Computed values

| crystal | system | method | remark | removal energy (at the easiest site found, with any ligands taken from the surface) [eV] |
|---|---|---|---|---|
| originally bare (101̄0) face of wurtzite-type ZnO after uptake of 3.0 HBr molecules per square nanometer | removal of one surface atom as H2O(g), in-plane supercell area: 1.34 nm2 | rev-vdW-DF2//r2SCAN+rVV10 | not checked against measurements; an upper bound | 2.90 |
| amorphous HfO₂ with F (rearranged, 3.3 HF adsorbed per nm²) | removal of one surface atom as H2O(g), in-plane supercell area: 1.20 nm2 | r2SCAN+rVV10 | not checked against measurements; a rebuilt layer, which a real surface needn't reach; an upper bound; one patch of a glass that a learned potential made | 1.52 |
| initially bare amorphous InGaZnO4, after adsorbing 12.0 HF per nm² | removal of one surface atom as GaF3(g), 1.16 nm² cell | rev-vdW-DF2//r2SCAN+rVV10 | not checked against measurements; a rebuilt layer, which a real surface needn't reach; an upper bound; one patch of a glass that a learned potential made | 3.34 |
| Mo(110) precovered with 0.5 ML O in threefold hollow sites (2×1), with 14.3 F/nm² then adsorbed | removal of one surface atom as MoOF4(g), in-plane supercell area: 1.12 nm2 | rev-vdW-DF2//r2SCAN+rVV10 | not checked against measurements; a rebuilt layer, which a real surface needn't reach; an upper bound | 2.95 |